DFT results

PBE+U predicts that triclinic Mn4B6O15 (P1) has a net spin moment of 0.00 μ_B/atom.

MACE-MPA-0 (machine-learned potential) predicts that Fe3Co2Ni (Cmmm) (-1.5% uniaxial strain along [010], other dimensions held) (remark: doubtful: it relaxed to a cell whose proportions differ from the given one's by over 8%) has an energy relative to the unstrained structure of 2.825 meV/atom and an applied uniaxial stress (σ > 0 for tension) of -5.237 GPa.